DFT results

formula; symmetry; case; theory; remark; result
an extra Na atom in amorphous HfSiO4; -; charge +1, mean over cells; r²SCAN; a learned potential made the glass; "Bader charge of Na (at the start of migration) 0.91 e; net spin moment (at the start of migration) 0.0 μB; distance from Na to its nearest atom (at the start of migration) 2.23 Å; strain energy of the glass (at the start of migration) 0.29 eV"
ScAl; Pm-3m, cubic; Na diffusing by the vacancy mechanism, substitutional on the Al site, paired with V_Al; r²SCAN; -; "Bader charge of Na (in the lowest state) 0.68 e; magnetic moment of Na (in the lowest state) 0 μB; relaxation volume (in the lowest state) 8.0 Å³; shortest Na-Sc distance (in the lowest state) 2.94 Å; shortest Na-Al distance (in the lowest state) 3.30 Å"
Nb₄N₃; I4/mmm, tetragonal; interstitial Na; r²SCAN; -; "Bader charge of Na 0.65 e; magnetic moment of Na 0 μB; relaxation volume 13.5 Å³; shortest Na-Nb distance 2.26 Å; shortest Na-N distance 2.34 Å"
Ta₂N (tantalum heminitride); P-31m, trigonal; Na diffusing by the vacancy mechanism, substitutional on the Ta site, paired with V_Ta; r²SCAN; -; "Bader charge of Na (at the transition state) 0.78 e; magnetic moment of Na (at the transition state) 0 μB; relaxation volume (at the transition state) 1.0 Å³; shortest Na-N distance (at the transition state) 2.23 Å"
Ta4N3; I4/mmm; interstitial Na, vacancy-ordered rock-salt structure; r²SCAN; -; "Bader charge of Na 0.66 e; magnetic moment of Na 0 μB; relaxation volume 14.0 Å³; shortest Na-Ta distance 2.25 Å; shortest Na-N distance 2.27 Å"
one Na atom on free-standing graphene with a single C vacancy, at 4% biaxial tension; -; where it lands; r2SCAN+rVV10; -; "Bader charge of Na 0.89 e; shortest Na-C distance 2.51 Å"